First-principles data

With DFT-HSE06, we obtain for the (001) surface of RbHgBr3 in C2/m (10.2 Å film) an E_vac − E_VBM of 7.17 eV. With DFT-r2SCAN, we obtain for the BiCa2MnO6 (010) surface in C2/m, monoclinic (slab thickness = 5.6 Å) (remark: not the ground state) an E_vac − E_VBM of 5.37 eV. Calculations on the Ag2CdS4Si (100) surface in I-42m, tetragonal (slab thickness = 13.8 Å) with HSE12 yield an E_vac − E_VBM of 6.90 eV. Calculations on the Ge3SeSn2Te4 (11-20) surface in R3m, rhombohedral (slab thickness = 4.3 Å) with DFT-r2SCAN yield an E_vac − E_VBM of 4.95 eV. With DFT-r2SCAN, we obtain for a (001) slab of barium titanium oxide (BaTiO3) in C2/c, monoclinic (slab thickness = 11.9 Å) an E_vac − E_VBM of 5.76 eV. Calculations on the K2O5S2 (010) surface in P2_1/m, monoclinic (slab thickness = 9.2 Å) with DFT-r2SCAN yield an E_vac − E_VBM of 5.87 eV. With DFT-r2SCAN, we obtain for the BiCaCu (10-10) surface in P6_3mc, hexagonal (slab thickness = 15.9 Å) an E_vac − E_VBM of 3.80 eV. Calculations on the N2OTaY (010) surface in Pmc2_1, orthorhombic (slab thickness = 18.4 Å) with DFT (LDA) yield an E_vac − E_VBM of 5.40 eV.